At the PBE0-D3(BJ)//ωB97X-D3(BJ) level, the gas-phase dissociative ionization e⁻ + V(OiPr)2 → V(OiPr) + OiPr⁺ (rearranged) + 2 e⁻ (remark: not checked against measurements) shows a thermochemical threshold energy at 0 K of 10.34 eV.
At the PBE0-D3(BJ)//ωB97X-D3(BJ) level, the gas-phase dissociative ionization e⁻ + InMe3(C2H4) → InMe2(C2H4)⁺ + CH3 + 2 e⁻ (remark: not checked against measurements) shows a thermochemical threshold energy at 0 K of 8.02 eV.